DFT results

## Ba₂OsC₂ (#69)
r²SCAN results
largest atomic moment: 0.05 μB
magnetisation: 0.05 T
size of the spin polarisation at Fermi level: 10 %

## CrCoAl₂ (#123)
PBEsol results
largest atomic moment: 2.39 μB
magnetisation: 0.09 T
size of the spin polarisation at Fermi level: 19 %
lead of parallel spins over the best other order: -69 meV per magnetic atom

## Nb2Fe3Co (R-3m)
r²SCAN results
largest atomic moment: 2.63 μB
magnetisation: 1.34 T
size of the spin polarisation at Fermi level: 19 %
lead of parallel spins over the best other order: 9 meV per magnetic atom

## SrFeN (#63)
r²SCAN results
largest atomic moment: 2.34 μB
magnetisation: 0.00 T
lead of parallel spins over the best other order: -62 meV per magnetic atom

## Cu₂SnO₅ (#15)
r2SCAN+rVV10 results
largest atomic moment: 0.91 μB
magnetisation: 0.00 T
lead of parallel spins over the best other order: -91 meV per magnetic atom

## ZrFeAl4 (Cmme)
r²SCAN results
largest atomic moment: 2.22 μB
magnetisation: 0.00 T
size of the spin polarisation at Fermi level: 0.00 %
lead of parallel spins over the best other order: -23 meV per magnetic atom

## PtAlCrSe4 (P-4m2)
r2SCAN+rVV10 results
largest atomic moment: 2.69 μB
magnetisation: 0.11 T
size of the spin polarisation at Fermi level: 26 %
lead of parallel spins over the best other order: 8 meV per magnetic atom

## Cu3Os4O12 (Im-3)
r²SCAN results
remark: the magnetic order is undecided
largest atomic moment: 0.81 μB
magnetisation: 0.00 T
size of the spin polarisation at Fermi level: 0.00 %

## SrFe6Sb (P4/nmm)
r²SCAN results
remark: the magnetic order is undecided
largest atomic moment: 2.89 μB
magnetisation: 0.00 T
size of the spin polarisation at Fermi level: 0.00 %
lead of parallel spins over the best other order: 0.0 meV per magnetic atom

## BaCr₂Te₄ (#2)
r2SCAN+rVV10 results
remark: the magnetic order is undecided
largest atomic moment: 3.18 μB
magnetisation: 0.31 T
lead of parallel spins over the best other order: 0.0 meV per magnetic atom

## GdSc₃O₆ (#19)
r²SCAN results
remark: the magnetic order is undecided
largest atomic moment: 6.87 μB
magnetisation: 0.66 T
lead of parallel spins over the best other order: 0.0 meV per magnetic atom

## ThFe₂GaC (#63)
r²SCAN results
largest atomic moment: 2.36 μB
magnetisation: 0.00 T
size of the spin polarisation at Fermi level: 0.00 %
lead of parallel spins over the best other order: -109 meV per magnetic atom